Computed values

Cs2BaGe2Te4 in C2/m, lattice fixed to that of Cs2BaSn2Te4 / r2SCAN / CBM effective mass 0.31 m0
SnPtS4 in C2/m / MS2 / CBM effective mass 0.64 m0
Zn3InGaSe6 in R3 / HSE06 / CBM effective mass 0.16 m0
SiCl2F3I in Cmce, at 0.5 GPa / HSE06+D3 (remark: doubtful: it relaxed to a cell whose proportions differ from the given one's by over 8%) / CBM effective mass 1.42 m0